Computed values

PBEsol run on SnZrSe₄ in I4̄ finished: formation energy per atom = -0.58 eV atom⁻¹